Computed values

Within r2SCAN meta-GGA, HfO2:(La,W) in the polar Pca2₁ phase, on 12.5% and 6.25% of cation sites respectively (stress-free, one quasi-random Hf26La4W2O64 cell) is found to have a one third of the trace of the static dielectric tensor at fixed strain of 27.0, a static dielectric constant for E ∥ a (long axis), clamped cell of 21.1, an ε_b at fixed strain (static) of 32.2 and a static relative permittivity ε_r along the polar c-axis at constant strain of 27.6. perovskite SrTiO3 with 1 N for O and 1 F for O in 4 formula units (lowest arrangement found, stress-free, space group Pm, pseudocubic axes a ≤ b ≤ c, single domain at 0 K and fixed strain) was studied in DFT-LDA (remark: the same calculation in r2SCAN+rVV10 missed its lab check; functionals give different space groups; the cell is polar, so this may be a frozen ferroelectric's response; omits the quantum motion that keeps real SrTiO3 non-polar), where its mean static relative permittivity equals 100, its static dielectric constant ε_0 in the a direction equals 98.3, its static permittivity ε_b equals 91.7 and its static dielectric tensor component ε_cc equals 110. Within DFT (PBEsol), Hf0.5Zr0.5O2:Ga (6.25 cat%) in the monoclinic P21/c phase with compensating V_O on 1.56% of sites (clamped to the polar phase's (111) plane at +3% biaxial strain, in its own lowest orientation, one quasi-random Hf15Zr15Ga2O63 cell) (remark: not checked against measurements) is found to have a one third of the trace of the static dielectric tensor at fixed strain of 21.6, an ε_⊥ at constant strain (long axis ≈55°, twofold axis ≈55° to the film normal, normal within the obtuse monoclinic angle) of 21.0, an orientationally averaged ε_∞ of 5.21, a lowest principal static dielectric constant at constant strain of 18.3, a second-largest principal static permittivity at constant strain of 21.4 and a largest principal low-frequency dielectric constant, clamped (fixed strain) of 25.1. monoclinic (P21/c) ZrO2 where Al and Gd occupy 6.25% and 6.25% of the cation sites and compensating vacancies occupy 3.12% of the O sites (stress-free, one quasi-random Zr28Al2Gd2O62 cell) was studied in r2SCAN meta-GGA, where its one third of the trace of the static dielectric tensor at fixed strain equals 19.8, its lowest principal static dielectric constant at constant strain equals 17.6, its second-largest principal static permittivity at constant strain equals 20.2 and its largest principal low-frequency dielectric constant, clamped (fixed strain) equals 21.8. tetragonal (P42/nmc) ZrO2 with Gd on 6.25% of the cation sites and compensating vacancies on 1.56% of the O sites (clamped to the polar phase's (111) plane at 0% biaxial strain, in its own lowest orientation, one quasi-random Zr30Gd2O63 cell) was studied in r2SCAN+rVV10 (remark: this method missed its lab check), where its one third of the trace of the static dielectric tensor at fixed strain equals 41.4, its static ε^S_33 in the film frame, fourfold axis at ~55° to the film normal equals 39.4, its lowest principal static dielectric constant at constant strain equals 20.8, its second-largest principal static permittivity at constant strain equals 50.8 and its largest principal low-frequency dielectric constant, clamped (fixed strain) equals 52.7. monoclinic (P21/c) ZrO2 where Y and Ge occupy 6.25% and 3.12% of the cation sites and compensating vacancies occupy 1.56% of the O sites (stress-free, one quasi-random Zr29Y2GeO63 cell) was studied in DFT (PBEsol), where its one third of the trace of the static dielectric tensor at fixed strain equals 20.1, its lowest principal static dielectric constant at constant strain equals 17.0, its second-largest principal static permittivity at constant strain equals 20.9 and its largest principal low-frequency dielectric constant, clamped (fixed strain) equals 22.6. polar orthorhombic (Pca21) HfO2 with Ce on 6.25% of the cation sites, with the dopants filling adjacent cation planes in turn, normal to the polar phase's c axis (stress-free, Hf30Ce2O64 cell) was studied in r2SCAN meta-GGA, where its one third of the trace of the static dielectric tensor at fixed strain equals 23.0, its static dielectric constant for E ∥ a (long axis), clamped cell equals 20.2, its ε_b at fixed strain (static) equals 24.8 and its static relative permittivity ε_r along the polar c-axis at constant strain equals 23.9. Within HSE06 hybrid DFT, ZrO2:Ca (3.12 cat%) in the monoclinic P21/c phase with compensating V_O on 1.56% of sites (stress-free, one quasi-random Zr31CaO63 cell) is found to have a one third of the trace of the static dielectric tensor at fixed strain of 19.1, a lowest principal static dielectric constant at constant strain of 16.3, a second-largest principal static permittivity at constant strain of 19.9 and a largest principal low-frequency dielectric constant, clamped (fixed strain) of 21.2. Within DFT-LDA, Ti-alloyed polar Pca2₁ Hf0.5Zr0.5O2 with Ti on 18.8% of cation sites (stress-free, one quasi-random Hf13Zr13Ti6O64 cell) is found to have a one third of the trace of the static dielectric tensor at fixed strain of 28.1, a static dielectric constant for E ∥ a (long axis), clamped cell of 24.9, an ε_b at fixed strain (static) of 31.5 and a static relative permittivity ε_r along the polar c-axis at constant strain of 27.9. orthorhombic Pca2_1 Hf0.5Zr0.5O2:La (6.25% of cation sites) with compensating vacancies on 1.56% and additional uncompensated vacancies on 1.56% of the O sites (stress-free, one quasi-random Hf15Zr15La2O62 cell) was studied in r2SCAN meta-GGA (remark: not checked against measurements), where its one third of the trace of the static dielectric tensor at fixed strain equals 25.1, its orientationally averaged ε_∞ equals 5.29, its static dielectric constant for E ∥ a (long axis), clamped cell equals 21.7, its ε_b at fixed strain (static) equals 26.6 and its static relative permittivity ε_r along the polar c-axis at constant strain equals 27.1. Within r2SCAN+rVV10 with PBEsol's Born charges and ε∞, perovskite SrTiO3 ((001) film at -2% biaxial strain, space group I4cm, pseudocubic axes a ≤ b, single domain at 0 K and fixed strain) (remark: this method missed its lab check; the cell is polar, so this may be a frozen ferroelectric's response; omits the quantum motion that keeps real SrTiO3 non-polar) is found to have a mean static relative permittivity of 88.6, a static ε_r perpendicular to the film surface of 56.7, a static dielectric constant ε_0 in the a direction of 105, a static permittivity ε_b of 105 and a static dielectric tensor component ε_cc of 56.7. Within r2SCAN+rVV10 with PBEsol's Born charges and ε∞, anatase TiO2 with 1 Pb for Ti and 1 O vacancy in 12 formula units (lowest arrangement found, stress-free, space group P1, the ideal anatase cell's axes a ≤ b, single domain at 0 K and fixed strain) (remark: this method missed its lab check; the anatase cell is partly reconstructed) is found to have a mean static relative permittivity of 35.6, a static dielectric constant ε_0 in the a direction of 36.1, a static permittivity ε_b of 44.1 and a static dielectric tensor component ε_cc of 26.7. Within DFT (PBEsol), ferroelectric Pca21-phase HfO2 with uncompensated V_O (1.56% of O sites) ((111) film at -2% biaxial strain, Hf32O63 cell) (remark: not checked against measurements) is found to have a one third of the trace of the static dielectric tensor at fixed strain of 21.2, a clamped out-of-plane dielectric constant of the film (static) of 22.8, an orientationally averaged ε_∞ of 5.34, a static dielectric constant for E ∥ a (long axis), clamped cell of 19.0, an ε_b at fixed strain (static) of 23.2 and a static relative permittivity ε_r along the polar c-axis at constant strain of 21.5. monoclinic (P21/c) ZrO2 with Ca on 3.12% of the cation sites, compensating vacancies on 1.56% of the O sites and uncompensated vacancies on 1.56% of the O sites (stress-free, one quasi-random Zr31CaO62 cell) was studied in r2SCAN meta-GGA (remark: not checked against measurements), where its one third of the trace of the static dielectric tensor at fixed strain equals 20.0, its orientationally averaged ε_∞ equals 4.98, its lowest principal static dielectric constant at constant strain equals 16.7, its second-largest principal static permittivity at constant strain equals 20.9 and its largest principal low-frequency dielectric constant, clamped (fixed strain) equals 22.4. Within DFT (PBEsol), La-substituted polar orthorhombic Hf0.5Zr0.5O2 with La on 6.25% of cation sites and 1.56% of the O sites vacant to compensate it ((001) film at -2% biaxial strain, one quasi-random Hf15Zr15La2O63 cell) (remark: not checked against measurements) is found to have a one third of the trace of the static dielectric tensor at fixed strain of 24.1, a clamped out-of-plane dielectric constant of the film (static) of 27.1, an orientationally averaged ε_∞ of 5.31, a static dielectric constant for E ∥ a (long axis), clamped cell of 20.7, an ε_b at fixed strain (static) of 24.4 and a static relative permittivity ε_r along the polar c-axis at constant strain of 27.1. Hf0.5Zr0.5O2 in the tetragonal P42/nmc structure with Zn replacing 3.12% of the cations, charge-balanced by vacancies on 1.56% of the O sites (stress-free, one quasi-random Zr16Hf15ZnO63 cell) was studied in DFT-LDA (remark: the same calculation in r2SCAN+rVV10 missed its lab check; functionals disagree widely), where its one third of the trace of the static dielectric tensor at fixed strain equals 44.5, its lowest principal static dielectric constant at constant strain equals 20.3, its second-largest principal static permittivity at constant strain equals 53.2 and its largest principal low-frequency dielectric constant, clamped (fixed strain) equals 59.9. Within r2SCAN+rVV10, yttrium- and gallium-doped Pca2_1 Hf0.5Zr0.5O2 with the two dopants on 6.25% and 6.25% of the cation sites respectively and 3.12% of the O sites vacant for charge compensation (stress-free, one quasi-random Hf14Zr14Y2Ga2O62 cell) is found to have a one third of the trace of the static dielectric tensor at fixed strain of 23.8, a static dielectric constant for E ∥ a (long axis), clamped cell of 19.6, an ε_b at fixed strain (static) of 23.0 and a static relative permittivity ε_r along the polar c-axis at constant strain of 28.9. Hf0.5Zr0.5O2 in the tetragonal P42/nmc structure with Co replacing 6.25% of the cations, charge-balanced by vacancies on 3.12% of the O sites (stress-free, one quasi-random Hf15Zr15Co2O62 cell) was studied in r2SCAN meta-GGA (remark: the same calculation in r2SCAN+rVV10 missed its lab check; the tetragonal cell is distorted, and is tetragonal only on average), where its one third of the trace of the static dielectric tensor at fixed strain equals 43.6, its lowest principal static dielectric constant at constant strain equals 20.2, its second-largest principal static permittivity at constant strain equals 38.5 and its largest principal low-frequency dielectric constant, clamped (fixed strain) equals 72.1. Within DFT-LDA, Sr-substituted polar orthorhombic HfO2 with Sr on 6.25% of cation sites and 3.12% of the O sites vacant to compensate it ((111) film at +2% biaxial strain, one quasi-random Hf30Sr2O62 cell) (remark: not checked against measurements; the polar phase is strongly distorted) is found to have a one third of the trace of the static dielectric tensor at fixed strain of 26.2, a clamped out-of-plane dielectric constant of the film (static) of 25.1, an orientationally averaged ε_∞ of 5.02, a static dielectric constant for E ∥ a (long axis), clamped cell of 21.4, an ε_b at fixed strain (static) of 26.1 and a static relative permittivity ε_r along the polar c-axis at constant strain of 31.1. perovskite-type LaScO3 ((111) film at +2% biaxial strain, space group P21/c, pseudocubic axes a ≤ b ≤ c, single domain at 0 K and fixed strain) was studied in DFT-LDA (remark: not checked against measurements), where its mean static relative permittivity equals 31.9, its static ε_r perpendicular to the film surface equals 31.2, its static dielectric constant ε_0 in the a direction equals 30.9, its static permittivity ε_b equals 30.9 and its static dielectric tensor component ε_cc equals 33.9. TiO2 (anatase, 12 f.u.) with 2 of the Ti sites occupied by In and 1 of the O sites vacant (lowest arrangement found, stress-free, space group P1, the ideal anatase cell's axes a ≤ b, single domain at 0 K and fixed strain) was studied in DFT (PBEsol) (remark: the same calculation in r2SCAN+rVV10 missed its lab check), where its mean static relative permittivity equals 34.7, its static dielectric constant ε_0 in the a direction equals 41.5, its static permittivity ε_b equals 39.9 and its static dielectric tensor component ε_cc equals 22.7. anatase TiO2 with 1 Ti replaced by Hf in a supercell of 8 formula units ((101) film at -2% biaxial strain, space group Cm, the ideal anatase cell's axes, single domain at 0 K and fixed strain) was studied in DFT (PBEsol) (remark: the same calculation in r2SCAN+rVV10 missed its lab check; the cell is polar, so this may be a frozen ferroelectric's response), where its mean static relative permittivity equals 47.5, its static ε_r perpendicular to the film surface equals 73.6, its static dielectric constant ε_0 in the a direction equals 70.8, its static permittivity ε_b equals 45.3 and its static dielectric tensor component ε_cc equals 26.3. t-phase ZrO2 (space group P42/nmc) with 6.25 cation% Lu and 6.25 cation% Ta (stress-free, one quasi-random Zr28Lu2Ta2O64 cell) was studied in HSE06 hybrid DFT (remark: the same calculation in r2SCAN+rVV10 missed its lab check), where its one third of the trace of the static dielectric tensor at fixed strain equals 53.5, its lowest principal static dielectric constant at constant strain equals 20.0, its second-largest principal static permittivity at constant strain equals 63.0 and its largest principal low-frequency dielectric constant, clamped (fixed strain) equals 77.4. Within DFT (PBEsol), polar orthorhombic HfO2 (space group Pca2_1) with 12.5% of the cations replaced by Nb and 6.25% of the anions replaced by N (stress-free, one quasi-random Hf28Nb4O60N4 cell) is found to have a one third of the trace of the static dielectric tensor at fixed strain of 24.8, a static dielectric constant for E ∥ a (long axis), clamped cell of 22.2, an ε_b at fixed strain (static) of 27.3 and a static relative permittivity ε_r along the polar c-axis at constant strain of 25.0. Within r2SCAN+rVV10, tetragonal (P42/nmc) HfO2 with Nd on 6.25% of the cation sites and compensating vacancies on 1.56% of the O sites (clamped to the polar phase's (001) plane at -2% biaxial strain, in its own lowest orientation, one quasi-random Hf30Nd2O63 cell) (remark: this method missed its lab check; the tetragonal cell is distorted, and is tetragonal only on average) is found to have a one third of the trace of the static dielectric tensor at fixed strain of 32.3, a zero-frequency out-of-plane permittivity, strain-clamped, with in-plane fourfold axis of 35.5, a lowest principal static dielectric constant at constant strain of 22.5, a second-largest principal static permittivity at constant strain of 35.0 and a largest principal low-frequency dielectric constant, clamped (fixed strain) of 39.4. Within DFT-LDA, HfO2:Cd (3.12 cat%) in the monoclinic P21/c phase with compensating V_O on 1.56% of sites (stress-free, one quasi-random Hf31CdO63 cell) is found to have a one third of the trace of the static dielectric tensor at fixed strain of 17.3, a lowest principal static dielectric constant at constant strain of 14.3, a second-largest principal static permittivity at constant strain of 18.1 and a largest principal low-frequency dielectric constant, clamped (fixed strain) of 19.5. Within DFT-LDA, HfO2 in the tetragonal P42/nmc structure with Y replacing 12.5% of the cations, charge-balanced by vacancies on 3.12% of the O sites (clamped to the polar phase's (111) plane at +2% biaxial strain, in its own lowest orientation, one quasi-random Hf28Y4O62 cell) (remark: the same calculation in r2SCAN+rVV10 missed its lab check; the tetragonal cell is distorted, and is tetragonal only on average) is found to have a one third of the trace of the static dielectric tensor at fixed strain of 36.9, a static ε^S_33 in the film frame, fourfold axis at ~55° to the film normal of 27.1, a lowest principal static dielectric constant at constant strain of 24.9, a second-largest principal static permittivity at constant strain of 30.7 and a largest principal low-frequency dielectric constant, clamped (fixed strain) of 54.9. polar orthorhombic ZrO2 (space group Pca2_1) with 3.12% of the cations replaced by Sc and 1.56% of the anions replaced by F (stress-free, one quasi-random Zr31ScO63F cell) was studied in r2SCAN+rVV10, where its one third of the trace of the static dielectric tensor at fixed strain equals 24.6, its static dielectric constant for E ∥ a (long axis), clamped cell equals 21.1, its ε_b at fixed strain (static) equals 26.2 and its static relative permittivity ε_r along the polar c-axis at constant strain equals 26.4. La-Ta co-doped m-HfO2 (P21/c), 6.25 cat% La and 6.25 cat% Ta (stress-free, one quasi-random Hf28La2Ta2O64 cell) was studied in DFT-LDA, where its one third of the trace of the static dielectric tensor at fixed strain equals 18.8, its lowest principal static dielectric constant at constant strain equals 15.2, its second-largest principal static permittivity at constant strain equals 19.7 and its largest principal low-frequency dielectric constant, clamped (fixed strain) equals 21.6. perovskite-type BaSnO3 ((110) film at 0% biaxial strain, space group Pm-3m, pseudocubic axes a ≤ b, single domain at 0 K and fixed strain) was studied in r2SCAN+rVV10 with PBEsol's Born charges and ε∞ (remark: not checked against measurements), where its mean static relative permittivity equals 18.3, its static ε_r perpendicular to the film surface equals 18.2, its static dielectric constant ε_0 in the a direction equals 18.3, its static permittivity ε_b equals 18.3 and its static dielectric tensor component ε_cc equals 18.4. Within HSE06 hybrid DFT, tetragonal (P42/nmc) HfO2 with La on 12.5% of the cation sites, Ge on 6.25% of the cation sites and compensating vacancies on 3.12% of the O sites (stress-free, one quasi-random Hf26La4Ge2O62 cell) (remark: the same calculation in r2SCAN+rVV10 missed its lab check; the tetragonal cell is distorted, and is tetragonal only on average) is found to have a one third of the trace of the static dielectric tensor at fixed strain of 26.3, a lowest principal static dielectric constant at constant strain of 22.2, a second-largest principal static permittivity at constant strain of 24.6 and a largest principal low-frequency dielectric constant, clamped (fixed strain) of 31.9. Within DFT (PBEsol), Hf0.5Zr0.5O2:Y (6.25 cat%) in the monoclinic P21/c phase with compensating V_O on 1.56% of sites (clamped to the polar phase's (001) plane at 0% biaxial strain, in its own lowest orientation, one quasi-random Hf15Zr15Y2O63 cell) (remark: not checked against measurements) is found to have a one third of the trace of the static dielectric tensor at fixed strain of 19.0, a static relative permittivity perpendicular to the film plane, strain held fixed, long axis along the normal and twofold axis lying in the plane of 16.2, an orientationally averaged ε_∞ of 5.05, a lowest principal static dielectric constant at constant strain of 16.0, a second-largest principal static permittivity at constant strain of 20.1 and a largest principal low-frequency dielectric constant, clamped (fixed strain) of 20.8.